- zinc-blende LiCl, (110) slab, 3.8 Å thick: LDA IP 7.9 eV
- In$_{3}$P$_{2}$As (space group P6$_{3}$mc), (10-10) slab, 3.6 Å thick: GGA-PBEsol IP 5.2 eV
- CdInSbSe (space group R3m), (11-20) slab, 6.7 Å thick: HSEsol IP 5.5 eV
- ZnAlNO (space group Pca2$_{1}$), (100) slab, 13.7 Å thick: LDA IP 5.8 eV
- MgPb$_{3}$S$_{2}$Se$_{2}$ (space group R-3m), (10-10) slab, 4.7 Å thick: AM05 IP 4.7 eV
- t-HfO$_{2}$, (101) slab, 5.8 Å thick: r²SCAN IP 6.9 eV
- HfSnGe$_{2}$O$_{8}$ (space group Cmmm), (100) slab, 9.7 Å thick: HSE IP 8.8 eV
- Rb$_{2}$NaP (space group P6$_{3}$/mmc), (10-10) slab, 9.1 Å thick: r2SCAN+SOC IP 2.1 eV
- ScTaO$_{4}$ (space group Pmn2$_{1}$), (100) slab, 3.9 Å thick: r2SCAN+rVV10 IP 7.9 eV
- Bi$_{2}$SSe$_{2}$, 2D sheet: r²SCAN (remark: doubtful) IP 6.6 eV
- Ga5PAs2Sb2 (space group Cm), (010) surface, 8.2 Å film: HSE IP 5.3 eV
- ScNbO$_{4}$ (space group C2/m), (110) slab, 11.1 Å thick: GGA-PBEsol IP 7.0 eV
- Cs$_{2}$PtHgBr$_{6}$ (space group I4/mmm), (100) slab, 3.9 Å thick: GGA-PBEsol IP 5.4 eV
- ZrNH (space group F-43m), (110) surface, 5.3 Å film: HSE IP 5.1 eV
- In2Ga2P3As (space group Cm), (010) surface, 6.0 Å film: r²SCAN IP 5.7 eV
- SrNiF$_{4}$, (010)-oriented film, film thickness ~7 Å, plane indexed on the ordered lattice, Br replacing the outermost F atoms: HSE IP 8.0 eV
- ordered KHgAs$_{0.5}$Sb$_{0.5}$ (space group P3m1), (11-20) slab, 9.3 Å thick: vdW-DF3-opt2 IP 4.1 eV
- CsRbBi2S4 (space group C2), (100) surface, 19.6 Å film: GGA-PBEsol IP 4.7 eV
- InSb$_{3}$STe$_{5}$ (space group Cm), 2D sheet, layer count 2: PBEsol+D3 (remark: doubtful) IP 5.1 eV
- NiAs-type MgTe, (11-20) slab, 8.4 Å thick: HSE12s IP 6.3 eV
- CuTa$_{2}$O$_{6}$ (space group P-1), (001) slab, 17.8 Å thick: HSE (remark: not the ground state) IP 6.5 eV
- ordered Sn$_{0.5}$Ge$_{0.5}$ (space group Pmma), (001) slab, H-terminated 12.3 Å slab: r²SCAN IP 4.7 eV
- BaZn$_{2}$Sb$_{2}$ (space group P-3m1), (11-20) slab, 6.8 Å thick: optB88-vdW IP 3.4 eV
- ordered PbSe$_{0.4}$Te$_{0.6}$ (space group I4/mmm), (100) slab, 8.9 Å thick: LDA IP 4.9 eV
- ullmannite-type IrBiSe, (001) slab, 6.3 Å thick: r2SCAN+D3(BJ)-ATM IP 4.7 eV
- chalcopyrite CuGaSe2 (space group I-42d), (110) surface, 4.0 Å film: r²SCAN IP 5.8 eV
- ZrSe$_{2}$Cl$_{2}$ (space group C2/m), 2D sheet, 1 ML: TASK IP 6.2 eV
- AcTlSe$_{2}$ (space group R-3m), (11-20) slab, 13.5 Å thick: BEEF-vdW IP 4.5 eV
- ordered ZnS$_{0.5}$Te$_{0.5}$ (space group R3m), (11-20) slab, 6.1 Å thick: HSE06@PBE IP 6.1 eV
- Fr$_{2}$AgAuCl$_{6}$ (space group I4/mmm), (100) slab, 14.5 Å thick: SCAN+rVV10 IP 6.5 eV
- YO$_{2}$ (space group C2/m), (010) slab, 7.4 Å thick: LDA IP 4.4 eV
- CsCuBr3 (space group I4/mmm), (100) surface, 11.0 Å film: GGA-PBEsol IP 5.9 eV